When the (110) surface plane of CaPtZn3 in Cmcm, orthorhombic (t_film = 15.4 Å) is calculated with HSE06, the density of states N(E) averaged over approximately EF ± 0.2 eV is 0.307 states/eV per atom.
When Ta2Sn in I4/mmm, tetragonal is calculated with GGA-PBEsol, the density of states N(E) averaged over approximately EF ± 0.2 eV is 0.455 states/eV per atom and the average vF is 4.975 10⁵ m/s.
We ran SCAN+rVV10 on the (001) surface plane of CaNi4Si2 in P42/mnm, tetragonal (t_film = 9.0 Å) and found that its density of states N(E) averaged over approximately EF ± 0.2 eV is 0.657 states/eV per atom.
We ran r²SCAN on the (010) surface of Mg4La2PtCu in Amm2 (8.7 Å film) (remark: doubtful) and found that its density of states N(E) averaged over approximately EF ± 0.2 eV is 0.644 states/eV per atom.